{"compound": "clean bixbyite Y2O3(111) surface", "system": "Br atom (bonded to 3 Y of the surface) of reacted HBr (split into Br (on Y) and H (on O)), adsorbed at a surface density of 0.52 × 10¹⁴ per cm²", "method": "HSE06 ΔSCF on r2SCAN+rVV10 geometries", "remark": "not checked against measurements; other products may be lower", "Br 3d5/2 core-level shift (CLS) from the line of Br bound to H in gas-phase HBr [eV]": -3.62}